Simulation summary

TiO2(010) slab [Pnma, No. 62], film 9.4 angstroms in thickness
functional: DFT (PBE)
calculated smallest direct gap: 3.053 eV
experimental value: bulk TiO2 (anatase, I41/amd): smallest direct gap = 3.5 eV